First-principles data

* Cl$_2$N$_2$Pb (#12): r2SCAN+rVV10 electron mass within layers 0.46 m_e, electron density of states mass 0.97 m_e, effective density of conduction states at 300 K 2.4e+19 per cm³, distance to the next conduction band 1.69 eV, hole mass 2.6 m_e, hole mass within layers 1.8 m_e
* Rh$_2$VO$_6$ (P321): r2SCAN meta-GGA resistivity times mean free path along worst axis 67.0 ×10⁻¹⁶ Ω m², spin polarisation of current -100 %